oxidation of the Ge-H bond of GeH(SiH3)2-H (SiGe cluster model) by H2O2(aq) with F⁻(aq), one-step oxidation by 1 molar preassociated etchant with 3 added explicit waters by ωB97M-V/SMD//B3LYP-D4 (remark: this method missed its lab check; probably too high, as this functional overestimates saddles with a long O-O bond) => electronic energy of the transition state relative to the separated reactants (Ge-O forms, H-O forms, Ge-H breaks, O-O breaks and H transfer) 124.8 kJ/mol
aqueous oxidation of the Ge-Ge bond of GeH3-GeH3 (a cluster model of germanium) by peracetic acid, oxidation in a single elementary step, 1 molar etchant, 3 more waters included explicitly by ωB97M-V/SMD//B3LYP-D4 (remark: this method missed its lab check; probably too high, as this functional overestimates saddles with a long O-O bond) => electronic energy of the transition state relative to the separated reactants (2 Ge-O bonds form, Ge-Ge breaks, O-O breaks and H transfer) 109.1 kJ/mol
the aqueous cleavage of the Sc-O bond of ScF2(H2O)-OSc(OH)2(H2O) (a cluster model of Sc2O3) by water, 3 further explicit waters, in pure water, hydrolysis by ωB97M-V/SMD//B3LYP-D4 (remark: this method missed its lab check; includes the metal's uptake of water; the metal may hold too few waters; forms with a further bridge, which can be much lower, were left out) => electronic energy of the transition state relative to the separated reactants (Sc-O breaks) -105.1 kJ/mol
wet-chemical oxidation of SiGe by aqueous H2O2 as modeled at the Ge-Ge bond of the GeH(GeH3)(SiH3)-GeH3 cluster, oxidation in a single elementary step, 1 molar etchant, 3 more waters included explicitly by ωB97M-V/SMD//B3LYP-D4 (remark: this method missed its lab check) => electronic energy of the transition state relative to the separated reactants (2 Ge-O bonds form, Ge-Ge breaks and O-O breaks) 118.8 kJ/mol